Calculated properties

orthorhombic tin selenide SnSe (Imm2); r2SCAN+rVV10; magnetic moment 0.00 μB/atom
monoclinic nickel platinum silicide Ni3PtSi4 (P21/m); r²SCAN; average volume per atom 12.7 Å^3/atom
trigonal YCu2ScTe2Se2 (P3m1), hydrogen interstitial (H_i); the study of a defect in HSE06 (with r2SCAN's lattice and size correction); donor level below the CBM (HSE06) 1.14 eV; EA − E_VBM of the defect (HSE06) 0.25 eV; HSE06-calculated depth ΔE of the deepest defect level from the closer of Ec and Ev 0.25 eV; formation energy of interstitial H⁺ at the valence band maximum (HSE06, relative to H2 gas) 1.48 eV
LaNiO3 (R-3c); r2SCAN+U; E_f -2.48 eV/atom
rhombohedral francium rubidium sulfide FrRbS (R-3m); rev-vdW-DF2; calculated band gap 1.41 eV
monoclinic TiSi5O12 (C2); r²SCAN; E_f -3.04 eV/atom
orthorhombic zirconium zinc silicide ZrZnSi (Pnma), (210) slab; r²SCAN; vacuum work function 4.23 eV
monoclinic tin vanadium bromide SnV2Br6 (P2/m); r2SCAN+rVV10; calculated smallest direct band-gap energy Eg,dir 1.22 eV
monoclinic calcium niobium oxide Ca4Nb2O9 (P21/c); r²SCAN; average volume per atom 12.8 Å^3/atom
monoclinic Sc7Ga(AsO4)8 (C2/m), (201) slab; r²SCAN; surface energy γ 0.80 J m⁻²
tetragonal KNaMgSnSe4 (P422); r2SCAN+rVV10; average volume per atom 25.9 Å^3/atom
tetragonal V5B2HSe (I4/mcm); r²SCAN; K0 231 GPa
orthorhombic magnesium iridium oxide Mg2IrO4 (Imma), (101) slab; r²SCAN; ionization energy 3.06 eV
cubic rubidium indium gallium fluoride Rb2InGaF6 (Fm-3m); r²SCAN; K0 43 GPa
hexagonal Ca-Sm-Pt compound Ca2Sm3Pt3 (P63/mcm); r²SCAN; K0 68 GPa
Zr3As (P42/n), (210) surface; r²SCAN; surface energy γ 1.78 J m⁻²